DFT results

* CsPrZnTe$_3$ (space group Cmcm): PBEsol+SOC density of states within about 0.4 eV of the Fermi level 0.944 states/eV per atom, largest spin moment on one atom 1.940 μB, largest orbital moment on one atom, in size 1.613 μB
* Sr2HgPBi (space group P-1): HSEsol computed gap between filled and empty levels 0.197 eV
* ZrSc3Co8Al4 (space group Pm-3m): r²SCAN volume 13.4 Å³/atom
* BaCu$_3$O$_4$ (space group Cmmm), Li-on-Cu substitution (site 1 of 2), 8.33% Li: r2SCAN+D4 net spin moment of the cell 4 μB, largest spin moment on one atom 0.538 μB
* Ti2Pt2SSe7 (space group P3m1), neutral Pt vacancy (site 2 of 2), 36-atom cell, from the pure elements: LDA (remark: doubtful: it includes the strain energy of another functional's geometry) formation energy 3.20 eV
* MgIn$_2$SnO$_6$ (space group R3): HSE06 (remark: doubtful) hole mass (harmonic mean over directions) 1.696 m_e
* Sc$_3$SiC (space group Pm$\bar{3}$m): PBEsol density of states within about 0.4 eV of the Fermi level 0.427 states/eV per atom
* AlPS$_4$ (space group C2/m), neutral missing S atom (1-fold site), 48-atom cell: HISS computed widest gap near the Fermi level 3.101 eV, computed gap between filled and empty levels 3.101 eV
* Ga2Al4P3As3 (space group Pmm2), neutral Ga-on-Al antisite (site 1 of 4), 24-atom cell, from the pure elements: PBEsol formation energy 0.29 eV
* B2 NiMn (space group Pm-3m), Bi substituting for Ni, 1 in 16: r²SCAN lattice constant a 2.961 Å, mean distance from the doped site to its 8 nearest neighbours 2.709 Å, change in volume per atom 4.310 %
* Mg$_3$MoO$_6$ (space group R$\bar{3}$), Ta-on-Mo substitution (site 1 of 2), 1 in 4: mBEEF net spin moment of the cell 1 μB, largest spin moment on one atom 0.073 μB
* AlBP2 (space group Pmn21), (100) surface, 5.2 Å film: r²SCAN electron affinity 4.81 eV
* TaS2 (space group R-3m), Ni substituting for Ta, 1 in 8: r2SCAN+D3(BJ) density of states within about 0.4 eV of the Fermi level 0.372 states/eV per atom, spin polarisation near the Fermi level 7.09 %, net spin moment of the cell 2.026 μB, largest spin moment on one atom 1.335 μB
* Sc2Co12P7 (space group P-6), neutral Sc vacancy (18-fold site), 42-atom cell: r²SCAN (remark: doubtful: the average over energy may be far from the value at the Fermi level itself, and can even change the other way) density of states within about 0.4 eV of the Fermi level 0.494 states/eV per atom, spin polarisation near the Fermi level 8.89 %
* CsMnBiCl$_6$ (space group P312): PBEsol computed widest gap near the Fermi level 2.368 eV, computed gap between filled and empty levels 2.368 eV
* In$_3$Al$_2$As$_5$ (space group C2/m), neutral missing In atom (site 2 of 2), 30-atom cell: BEEF-vdW density of states within about 0.4 eV of the Fermi level 0.510 states/eV per atom
* Hf$_6$Fe$_5$Ni (space group Immm): HSE06 computed band gap 0.00 eV
* InGeGaTe$_3$ (space group P3m1), neutral interstitial Te, 24-atom cell, from the pure elements: r²SCAN (remark: doubtful) formation energy 2.56 eV
* YCuSnS3 (space group Ama2), Co substituting for Cu, 1 in 6: GAM net spin moment of the cell 2 μB, largest spin moment on one atom 1.830 μB
* Ta$_5$Nb$_2$Co$_6$ (10$\bar{1}$1) (space group R$\bar{3}$m), 8.4 Å film: PBEsol work function 4.34 eV
* Mg$_2$Pd$_8$Zn (space group P4/mmm), Au-on-Mg substitution, 25% Au: optB86b-vdW density of states within about 0.4 eV of the Fermi level 0.796 states/eV per atom
* Ta$_2$PtPd$_4$ (001) (space group C2/m), 12.6 Å film: HSE06 density of states within about 0.2 eV of the Fermi level 0.297 states/eV per atom
* W$_3$MoS$_4$Te$_4$ (space group Cm), nanosheet, 1 layer: LDA (remark: doubtful: it includes the strain energy of another functional's geometry) formation energy -0.55 eV/atom
* Sc$_5$SbSe$_4$ (space group C2/m), Cl-on-Se substitution (site 1 of 2), 1 in 12: HSE06 substitution energy 1.14 eV
* La$_3$Ti$_2$N$_6$ (101) (space group I4/mmm), 7.7 Å film: r²SCAN work function 4.07 eV
* MnFe$_2$PdNi$_2$, (110) slab, about 7 Å thick (on the ordered crystal's own axes), with Co for the outermost Mn: r²SCAN density of states within about 0.2 eV of the Fermi level 0.742 states/eV per atom, spin polarisation near the Fermi level -61.96 %, largest spin moment on one atom 3.578 μB
* Cu$_8$Ti$_2$Pt (space group C2/m): EAM (force field) bulk modulus 101 GPa
* Ca2Sc2Sb2P (space group I4/mmm): HSEsol density of states within about 0.4 eV of the Fermi level 0.544 states/eV per atom
* Au$_3$CuIn (space group P2$_1$/c): HSE06 density of states within about 0.4 eV of the Fermi level 0.232 states/eV per atom
* PtPdTe$_2$Se$_2$ (space group Pc), neutral missing Pt atom, 24-atom cell: optPBE-vdW computed gap between filled and empty levels 0.000 eV
* KTeOF$_3$ (space group P2$_1$), neutral missing F atom (site 1 of 3), 24-atom cell: PBEsol net spin moment of the cell 1 μB, largest spin moment on one atom 0.124 μB
* AuI (space group Fddd), Br substituting for I, 1 in 16: rVV10 computed widest gap near the Fermi level 1.803 eV, computed gap between filled and empty levels 1.803 eV